HSE06 ΔSCF on r²SCAN+rVV10 geometries run on amorphous InGaZnO4 with 6.9 OH per nm², Si atom (in Cl5Si2; bonded to 3 Cl and Si) of reacted Si2Cl6 (split into Cl5Si2 (on O) and Cl (on Ga)), coverage 0.86 per nm² (remark: its lab check passed, but had no case like this; one small patch, and a learned potential made the glass; the surface is metastable, as it has a lower form; other products may be lower) finished: core-level Si 2p3/2 binding energy (from the vacuum level of the adsorbate-free surface, calibrated to one measured line) = 107.99 eV
DFT-PBEsol run on perovskite-type SrTiO₃ in which calcium replaces 4 of the strontium atoms in 8 formula units, one quasi-random cell, (001) film clamped to the lattice of SrRuO3, space group Pm (remark: not checked against measurements; the perovskite cell's tilts and polarity may come from its cation order; for one orientation of the dopants) finished: strain energy relative to the stress-free cell = 7.2 meV per formula unit
HSE06 ΔSCF on r²SCAN+rVV10 geometries run on bare monoclinic-phase HfO₂ (001) substrate, surface Hf atom (bonded to 5 O, and to Cl of the adsorbate; 0.8 Å below the adsorbate-free surface's top heavy atom; Hf-O 1.98 to 2.53 Å, Hf-adsorbate Cl 2.57 Å) beside reacted BCl3 (split into BCl2 (on Hf and O) and Cl (on Hf)), coverage 0.95 per nm² (remark: its lab check passed, but had no case like this; the surface is metastable, as it has a lower form; its calibration, in a metal, may not carry over; other products may be lower; less sure for a transition metal in a compound) finished: core-level Hf 4f7/2 binding energy (from the vacuum level of the adsorbate-free surface, calibrated to one measured line) = 21.98 eV
r²SCAN+rVV10 run on single Ag adatom on Ag(111) with the in-plane lattice compressed by 1.5% in both directions finished: distance to the nearest Ag atom (at the easiest hop's saddle) = 2.66 Å, height above the clean surface's outermost atom (at the easiest hop's saddle) = 2.10 Å, Bader charge (at the easiest hop's saddle) = 0.03 e, magnitude of its Hirshfeld spin moment (at the easiest hop's saddle) = 0.00 μB
BEEF-vdW + harmonic transition-state theory on rescaled rev-vdW-DF2 geometries and vibrations run on outward hopping of O at the Al termination of RuAl(100), 1.4 O atoms/nm², from its most stable site 2.15 to 4.3 Å deep to that up to 2.15 Å deep (remark: not checked against measurements) finished: log10 of the rate constant in s⁻¹ (200 °C) = -7.4, log10 of the rate constant in s⁻¹ (300 °C) = -3.9, log10 of the rate constant in s⁻¹ (400 °C) = -1.4
DD-PBE0 on HSE06 geometries run on cubic C [Fd3̄m, no. 227], nearest-neighbor V_C–V_C pair, charge +1, spin 1/2, about Cs symmetry, nucleus: C with 3 C at 1.49 to 1.51 Å, 3.1 Å from the atom with the most spin (remark: may be spin-contaminated) finished: isotropic ¹³C hyperfine coupling a = -54.6 MHz, axial ¹³C hyperfine coupling b (A∥ = a + 2b) = -21.1 MHz, net spin on the atom (in its Voronoi cell) = -0.207 electrons
RPBE on r²SCAN geometries run on Pt [Fm-3m], Pb on Pt's site at the intrinsic stacking fault on (111) (remark: not checked against measurements) finished: segregation energy (on the site nearest the fault plane, negative if bound) = -0.238 eV
CCSD(T)//ωB97X-D3(BJ) run on gas-phase dissociation GaMeCl2 → GaCl2 + CH3 (remark: not checked against measurements) finished: bond dissociation energy at 0 K = 3.26 eV
r²SCAN on PBEsol geometries run on cubic Ir-Al compound IrAl [Pm3̄m, no. 221], N atoms randomly occupying interstitial sites, 2.8 per 100 lattice sites, begun on the site that a learned potential chose (remark: the interstitials may not be on their most stable site; many interstitials left their starting site) finished: density of states at the Fermi level = 0.16 states/(eV atom)
r²SCAN + Boltzmann transport with a constant mean free path run on orthorhombic La-Ni-Sn compound LaNiSn [Pnma, no. 62], r2SCAN structure, axes b < c < a (remark: this method missed its lab check; the bands' parts of the mean Hall coefficient nearly cancel, so unequal scattering could change even its sign) finished: apparent carrier density from the size of the mean Hall coefficient at 295 K = 2.14 ×10²² cm⁻³, Hall mobility at 295 K per nm of mean free path = 1.29 cm²/(V s)
RPA@PBEsol//r²SCAN+rVV10 run on ZnEt2 adsorbed on a free monolayer of MoS2, coverage 0.72 per nm², intact (remark: not checked against measurements) finished: adsorption energy (negative if bound) = -0.39 eV
HSE06 on r²SCAN geometries (VASP) run on hexagonal SiC [P6₃mc, no. 186], boron substituting for carbon at a (0001) quadruple Shockley-type stacking fault, (4,4) in Zhdanov notation,, 4H polytype, Zhdanov numbers counted towards the Si face, charge -1, relative to its cubic site in the bulk on the polar fault's lower-energy side (remark: not checked against measurements; uncertain by about 0.01 eV from the potential step across the fault) finished: site energy (0.9 Å from the fault's middle towards the cation face, in hexagonal stacking) = 0.199 eV, site energy (1.6 Å from the fault's middle towards the anion face, in cubic stacking) = 0.131 eV